At the HSE06 on r²SCAN geometries level, an O atom (bonded to 2 In, 1 Ga and 1 Zn; 2.87 Å from the defect) at an O vacancy holding one H (charge +1; as H on metal; the missing O was bonded to 2 In and 2 Zn; nearest metals In at 1.9 Å, In at 2.4 Å, Zn at 2.8 Å, Zn at 2.8 Å and Zn at 3.0 Å) in amorphous InGaZnO4 generated with a cooling rate of 270 K/ps (remark: such values missed their lab check; a learned potential made the glass) shows a quadrupole coupling C_Q of ¹⁷O of -3.49 MHz.